Computed values

crystal & symmetry & case & theory & remark & average electron effective mass [m₀] & experiment \\
\hline
GaInO₃ & Cmc2₁ & biaxially strained by +1% in the (010) plane & r²SCAN+D3(BJ) & - & 0.23 & - \\
LaMnSbO6 & P312 & at 3 GPa & HSE06 hybrid DFT & doubtful & 1.84 & - \\
indium selenide chloride (InSeCl) & P3m1 & - & HSE06+D3 & - & 0.26 & - \\
Pb₅Ge₃O₈ & I4mm & - & mBJ & - & 0.39 & - \\
C₃H₅N₉ & P-1 & biaxially strained by -1.5% in the (001) plane & r²SCAN+D3(BJ)-ATM & - & 2.35 & - \\
Al₄Ga₂P₃Sb₃ & P-4m2 & biaxially strained by -1.2% in the (001) plane & TASK & - & 0.27 & - \\
AlScLu₂O₆ & C2/m & +3% uniaxial strain parallel to [010] & r²SCAN+D3(BJ)-ATM & - & 0.64 & - \\
C6H6In2Br2Se4 & P-1 & at 1 GPa & r²SCAN+D4 & - & 0.75 & - \\
HfBi₂SnO₆ & R3 & - & r2SCAN meta-GGA & - & 0.66 & - \\
CsAlS2 & C2/c & -0.75% uniaxial strain along [010] & r2SCAN meta-GGA & - & 0.34 & - \\
rutile SnO2 & P42/mnm & -1.5% biaxial strain in the (100) plane & HSE06 hybrid DFT & - & 0.24 & unstrained SnO2 (P42/mnm): electron mass 0.3 m_e (density-of-states) \\
ordered Rb₀.₅K₀.₅PbP & P3m1 & constrained to the RbKPb₂As₂ lattice & HSE06 hybrid DFT & - & 0.34 & - \\